Calculated properties

Q: What does LC-ωPBE-D3(BJ)/SMD//B3LYP-D4 give for the attack of HF on Si(OH)₃-OSn(OH)₃ (a cluster representing tin silicate) that breaks the Si–O bond in water (3 further explicit waters, etchant at 1 mol/L, associative path) (remark: this method missed its lab check; includes the metal's uptake of water; the metal may hold too few waters; forms with a further bridge, which can be much lower, were left out)?
A: The ΔG_TS1 relative to the sum of the isolated reactants (Si–F bond making, T = 25 °C) is -3.5 kJ mol⁻¹, the free energy of intermediate 1 (adduct) at 25 °C with respect to the separated reactants is -11.4 kJ mol⁻¹, the ΔG(TS2, 2 H transfers) vs. separated reactants at 25 °C is 5.1 kJ mol⁻¹, the relative free energy at 25 °C of the adduct formed as the second intermediate, with the sum of the isolated reactants set to zero is -31.8 kJ mol⁻¹ and the Gibbs free energy of TS3 (Si-O bond cleavage) relative to the separated reactants at 25 °C is -11.1 kJ mol⁻¹.

Q: What does HSE06-D3(BJ)//r2SCAN+rVV10 give for the etch step (*Si)2(*SiI)SiI + MeOH(g) → (*Si)2(*SiI)Si(OCH3) + HI(g) (MeOH replacing I) on Si(100)-(2×1), with one I on each dimer atom (1.18 nm² cell) (remark: r2SCAN+rVV10 missed its lab check on barriers; includes the strain of a crowded layer)?
A: The E(TS) − E(adsorbed reactants) is 1.71 eV, the saddle-point energy relative to the separated-reactant asymptote is 1.46 eV and the overall barrier height (greatest energy of any state above any preceding one, desorption steps included) is 1.71 eV.

Task: estimate the DFT-r2SCAN result for an O atom (neighbours Zn at 1.95 Å (which has 4 O), Zn at 1.96 Å (3 O), Zn at 2.00 Å (3 O), Zn at 2.02 Å (4 O); 2.86 Å from the defect) at an O vacancy holding one H (charge 0; as H on metal; the missing O was bonded to 5 Zn; nearest metals Zn at 2.0 Å, Zn at 2.2 Å, Zn at 2.2 Å, Zn at 2.4 Å and Zn at 2.5 Å) in amorphous Ga-Zn-O with Ga:Zn = 1:5 (remark: a learned potential made the glass; it may ionize in a larger cell; this form is never the stable one in HSE06).
Answer: s-orbital spin population in the atom's PAW sphere 0.009 electrons and p-orbital spin population in the atom's PAW sphere 0.027 electrons

Task: estimate the ωB97M-V//ωB97X-D3(BJ) result for gaseous InCl2(hmds) (name: (bis(trimethylsilyl)amido)dichloroindium).
Answer: weight of In-centered 5s orbitals in the relaxed anion's excess-electron orbital 36 %, weight of In-centered 5p orbitals in the relaxed anion's excess-electron orbital 26 %, weight of Cl-centered 3p orbitals in the relaxed anion's excess-electron orbital 19 %, weight of N-centered 2p orbitals in the relaxed anion's excess-electron orbital 8 %, contribution from outside the free atoms' occupied shells to the extra electron's orbital in the optimised anion 6 % and RMS radius of the excess-electron orbital in the relaxed anion 2.1 angstrom

Q: What does r2SCAN+rVV10 give for a free-standing (100) film of 6 cation layers cut from polar orthorhombic (Pca21) ZrO2 (polar axis c, 1×2 cell, bare, doped with 1 Ti for Zr per 51 Å² cell, dopants in the outermost cation layer) (remark: not checked against measurements)?
A: The average bond-vector distortion on doping, cation layer 1 counted from the dopant side is 0.52 angstrom, the average bond-vector distortion on doping, cation layer 2 counted from the dopant side is 0.24 angstrom, the average bond-vector distortion on doping, cation layer 3 counted from the dopant side is 0.10 angstrom, the average bond-vector distortion on doping, cation layer 4 counted from the dopant side is 0.03 angstrom, the average bond-vector distortion on doping, cation layer 5 counted from the dopant side is 0.01 angstrom and the average bond-vector distortion on doping, cation layer 6 counted from the dopant side is 0.01 angstrom.

Q: What does rev-vdW-DF2 give for HCOOH adsorbed on Ir(211) precovered with 1.6 (Cp) per nm² (1.82 nm² cell)?
A: The sum of net atomic Bader charges over the adsorbate is -0.02 e, the work function change upon adsorption, ΔΦ is -0.25 eV and the highest adsorbate normal-mode frequency (harmonic approximation) is 3015 cm^-1.

Q: What does rev-vdW-DF2 give for the band of the Ga-O stretch of O bonded to Al, Ga and In (mixed with the Al-O stretch of O bonded to Al, Ga and In; skeletal bend at In bonded to five O; one mode per cell) at the reacting site before the step O-H* + O-AlMe2* → (O)2AlMe* + CH4 (earlier: AlMe3 monomer binds at O-H and loses Me as CH4) on amorphous InGaZnO₄ surface model (OH coverage = 6.9 nm⁻²) (1.2 nm² cell) (remark: not checked against measurements; one small patch, and a learned potential made the glass)?
A: The IIR per cell (E ⊥ surface) is 44 km/mol.

Task: estimate the HSE06 on r2SCAN+rVV10 geometries result for zinc blende AlN with B on 12.5% of the cation sites and La on 12.5% of the cation sites (stress-free, one quasi-random Al36B6La6N48 cell) (remark: this method missed its lab check).
Answer: theoretical energy gap (counting any defect levels) 3.32 eV

Q: What does DFT-PBEsol give for cobalt metal (P6₃/mmc, No. 194) (in tension along [0001], other stresses relaxed) (remark: past the first instability in PBEsol)?
A: The minimum eigenvalue of the acoustic tensor at 12.5% tensile strain is 34.5 GPa and the minimum eigenvalue of the acoustic tensor at 20% tensile strain is -1.6 GPa.

Q: What does TASK give for oxygen vacancy near the a-La₂O₃/a-SiO₂ interface (1.6 Å into the amorphous SiO2 from interface 1, at a site bonded to 2 Si) (remark: one site in one model; the defect moves or rebonds away from this site; not converged with the cell's size; the same calculation in HSE06 missed its lab check)?
A: The +2/0 trap level above the valence band edge of amorphous La₂O₃ is 2.40 eV.

Task: estimate the ωB97M-V/C-PCM//B3LYP-D4 result for the aqueous reaction H2O2 + H16Ge10O2 (SMILES [OH][Ge]1([OH])[GeH]2[GeH2][GeH]3[GeH2][GeH]([GeH2]2)[GeH2][GeH]1[GeH2]3) → H2O + H16Ge10O3 (SMILES [OH][Ge]1([OH])[O][GeH]2[GeH2][GeH]3[GeH2][GeH]([GeH2]2)[GeH2][GeH]1[GeH2]3) (undissociated molecules at 1 mol/L in pure water, no explicit solvent) (remark: checked against only a few measurements).
Answer: free energy of reaction ΔGr (T = 25 °C) -350.6 kJ mol⁻¹

Q: What does HISS give for Zn_Al near the a-Al₂O₃/a-InGaZn₄O₇ interface (1.9 Å into the amorphous Al2O3 from interface 2, at a site bonded to 5 O, Fermi level at the VBM of amorphous InGaZn4O7, against hcp Zn and fcc Al) (remark: one site in one model; a hybrid's energy for a metal is a doubtful reference; not checked against measurements)?
A: The formation energy (q = +1) is 4.69 eV.

Q: What does r2SCAN-D4//ωB97X-D3(BJ) give for the homogeneous gas-phase silylation step InF₃ + SiHCl₃ → In(SiCl₃)F₂ + HF (remark: not checked against measurements)?
A: The activation enthalpy at 298 K relative to the separated reactants on the singlet surface is 68.5 kJ mol⁻¹.

Q: What does DFT-PBEsol give for atomic fluorine adsorbed on the (111) surface of aluminium (Fm3̄m, No. 225) (unreconstructed, with the B step (close-packed, with a triangular microfacet), on the vicinal (332) surface with terraces 13.1 Å wide, one F per 8.5 Å of step, with F in the terrace's middle, bonded to 2 Al of the terrace)?
A: The Δz above the unrelaxed top layer of the terrace is 1.43 angstrom and the nearest F–Al separation is 1.93 angstrom.

Task: estimate the harmonic transition-state theory on RPBE//rev-vdW-DF2 result for the reaction hfac* → CF3C(O)CC(CF3)O* + H* on Al/Cu-terminated θ-CuAl2(101) (hfac: hexafluoroacetylacetonate) (remark: the surface itself rearranges).
Answer: base-10 logarithm of the forward reaction rate constant in s⁻¹ at 200 °C -2.3, base-10 logarithm of the forward reaction rate constant in s⁻¹ at 300 °C 0.4, base-10 logarithm of the forward reaction rate constant in s⁻¹ at 400 °C 2.4 and log₁₀(k_−1/s⁻¹), reverse step, per site with θ = 1 for each reacting adsorbate, T = 300 °C 2.6

Task: estimate the HSE06 ΔSCF on r2SCAN+rVV10 geometries result for a Cl atom (bonded to Mo; Cl-Mo 2.42 Å) of intact adsorbed MoO2Cl2 on bare InP (110) substrate (coverage 0.68 per nm²) (remark: its lab check passed, but had no case like this; less sure, as electrons probably drifted into a level that the hole pulls down).
Answer: Cl 2p3/2 BE (vs. E_vac of the adsorbate-free surface, one-point calibration to experiment) 203.13 eV

Q: What does r2SCAN+rVV10 give for the band of the antisymmetric In-C stretch of CH3 bonded to In (one mode per cell) at the reacting site after the step InMe3 → InMe2* + Me* on Ru(0001) covered by a quarter monolayer of hcp-hollow O in a (2×2) structure (1.0 nm² cell) (remark: such values missed their lab check in r2SCAN+rVV10; the product may have lower forms)?
A: The harmonic frequency ω is 546 cm^-1 and the harmonic wavenumber ν̃ of the deuterated analogue (D instead of H) is 495 cm^-1.

Task: estimate the r2SCAN-D4//ωB97X-D3(BJ) result for the gas-phase dissociative electron attachment e⁻ + V(tBu)Cl3 → V(tBu)Cl2⁻ (rearranged) + Cl (remark: not checked against measurements).
Answer: reaction threshold energy from thermochemistry at 0 K 1.98 eV

Q: What does ωB97M-V//ωB97X-D3(BJ) give for the gas-phase dissociative ionization e⁻ + Mg(NMe2)(OH) → Mg(OH) + NMe2⁺ (rearranged) + 2 e⁻ (remark: not checked against measurements)?
A: The reaction threshold energy from thermochemistry at 0 K is 8.66 eV.

Q: What does DFT-r2SCAN give for an In atom (bonded to 6 O at 2.10 to 2.32 Å) in amorphous oxide with a metal composition of In:Ga:Zn = 1:1:2 (defect-free, quenched sample 8) (remark: such values missed their lab check, which had only other elements; a learned potential made the glass)?
A: The quadrupole coupling constant C_Q of ¹¹⁵In is -129 MHz and the EFG asymmetry parameter η is 0.73.

Task: estimate the DFT-HSE06 result for interstitial O near the interface of amorphous HfO2 on amorphous InGa3Zn2O8 (0.2 Å into the amorphous InGa3Zn2O8 from interface 1, bonded to 1 Hf + 1 O + 1 Zn at charge 0, bonded to 1 Hf + 1 In + 1 Zn at charge -2) (remark: one site in one model; the defect moves or rebonds away from this site; its depth differs with its charge).
Answer: total spin magnetisation in charge state -2 0.00 μ_B, O–In bond length, the shortest bond of the O atom, in charge state -2 2.064 angstrom and IAO charge of the O atom, charge state -2 -0.95 e

Task: estimate the DFT-HSE06 result for a Ga dangling bond (backed by two As and one O) near the interface of Al2O3 on cation-terminated In0.5Ga0.5As(001) (0.5 Å into the In0.5Ga0.5As from interface 2, the lower cation-terminated (001) face of In0.5Ga0.5As against Al2O3, total charge 0, reaction: among the atoms of Ga-H + H′2, a step that breaks In-H and H-H and forms Ga-H, In-O and H-H) (remark: one path at one site in one model; the reactants have a lower arrangement; not checked against measurements).
Answer: reaction energy, ΔE -0.53 eV

Q: What does rev-vdW-DF2 give for Zr(MeCp)(CH3) adsorbed on Al-terminated D023-ZrAl3(110) (remark: this method missed its lab check)?
A: The E_f [reference phases: Zr(s), CH₄(g), H₂(g)] is 4.25 eV.

Q: What does HSE06-D3(BJ)//r2SCAN+rVV10 with a CCSD(T) cluster correction give for the reaction O-SiH2(SiH3)* + NH3 → O-SiH2(NH2)* + SiH4 (co-reactant's ligand exchange; following O-H* + Si3H8 → O-SiH2(SiH3)* + SiH4; the grafted Si is bonded to one O of the surface) on α-cristobalite SiO2(101) with 4.9 single silanols per nm² (1.63 nm² cell) (remark: r2SCAN+rVV10 missed its lab check on barriers; a higher saddle may lie on the way)?
A: The E(TS) − E(adsorbed reactants) is 1.75 eV, the saddle-point energy relative to the reactant asymptote is 1.00 eV and the reverse activation barrier Ea,r with respect to the adsorbed products is 1.93 eV.

Task: estimate the transition-state theory on HSE06-D3(BJ)//r2SCAN+rVV10 result for the reaction H* + H* → H2(g) (recombinative desorption) at two top atoms that face each other across a trough (Ge-H and Ge-H) on H/Si(110) (1.25 nm² cell) (remark: r2SCAN+rVV10 missed its lab check on barriers).
Answer: log10(k/s⁻¹) at 400 °C 0.8, log10(k/s⁻¹) at 600 °C 4.0, log10(k/s⁻¹) at 800 °C 6.0 and log10(k/s⁻¹) at 1000 °C 7.4

Q: What does PBEsol ΔSCF on r2SCAN geometries give for an Au_Ti center in antiferrodistortive strontium titanium trioxide (charge -3, atom: Sr with 10 O at 2.54 to 3.13 Å and 1 Au at 2.89 Å, 2.9 Å from the defect) (remark: such values missed their lab check, which had only other elements)?
A: The Sr 3d core-level shift relative to the perfect crystal is -0.36 eV.

Task: estimate the DFT-r2SCAN result for an O atom (neighbours Ga at 1.88 Å (which has 4 O), Ga at 1.96 Å (5 O), Ga at 2.02 Å (5 O); 2.61 Å from the defect) at an O vacancy (charge +2; the missing O was bonded to 1 In and 2 Ga; nearest metals In at 1.8 Å, Ga at 2.2 Å, Ga at 2.5 Å, In at 3.2 Å and Ga at 3.5 Å) in amorphous oxide with a metal composition of In:Ga:Zn = 1:4:1 (remark: not checked against measurements; a learned potential made the glass; includes a lasting rearrangement of the glass; without the cell's charged background, about 0.2 eV higher per unit of positive charge; with the core hole its sign may differ).
Answer: initial-state O 1s core-level shift (CLS) from the mean O binding energy in the defect-free film 0.23 eV and defect-induced initial-state shift in the O 1s binding energy of the same atom 0.57 eV

Task: estimate the DFT-r2SCAN result for an unsupported 1.29-nm-thick nanosheet with (001) faces, made of diplatinum silicide (I4/mmm, No. 139) (9 atomic layers, both faces Si-terminated, 300 K, current along [010], by projection on atomic spheres).
Answer: ballistic conductance projected onto layer 1 from the top (Si), normalised to the total 6.7 %, ballistic conductance projected onto layer 2 from the top (Pt), normalised to the total 20.2 %, ballistic conductance projected onto layer 3 from the top (Si), normalised to the total 2.0 %, ballistic conductance projected onto layer 4 from the top (Pt), normalised to the total 19.9 % and ballistic conductance projected onto layer 5 from the top (Si), normalised to the total 2.5 %

Q: What does binary-encounter-Bethe (BEB) theory on Hartree-Fock orbitals with an ωB97M-V threshold give for gaseous GaMe2(OSiMe3) (name: dimethyl(trimethylsiloxo)gallium) (remark: this method missed its lab check)?
A: The total electron-impact ionization cross section at the peak is 21.7 Å².

Q: What does PBEsol on rescaled r2SCAN geometries give for B trapped at a vacancy in Ta (Im-3m) (vacancies in equilibrium, under 1 bar each of B2H6 and H2, if no compound forms) (remark: not checked against measurements)?
A: The log10 of the boron solubility (atoms per host atom) at 100 °C is -16.7 and the log10 of the boron solubility (atoms per host atom) at 400 °C is -6.1.

Task: estimate the DFT-PBEsol result for Ti diffusion along the coincidence interface of Rh(111) with N-terminated TiN(111) (matched at 16:13 surface cells, rotated by 13.9°, TiN strained by -0.4% and -0.4%) (remark: the same calculation in r2SCAN missed its lab check; an idealized interface).
Answer: relative stability of substitutional Ti (energy above the lowest-energy Ti state there) 0.00 eV and ΔE(Ti_Rh–V_Rh) vs. the lowest-energy Ti configuration there 0.69 eV

Task: estimate the r2SCAN ΔSCF on HSE06 geometries result for a Ga atom (bonded to 5 O at 1.85 to 2.09 Å; 2.2 Å from the defect's centre; 3.2 Å into the amorphous InGaZnO4 from the interface) at interstitial H (charge +1; 1.0 Å into the amorphous InGaZnO4 from the interface) in a stack of amorphous HfO₂ on an amorphous InGaZnO₄ substrate (remark: atoms' shifts narrowly missed their lab check; one small model of the interface).
Answer: Ga 2p chemical shift from the average binding energy in the bulk-like region of the amorphous InGaZnO₄ in the absence of the defect 0.13 eV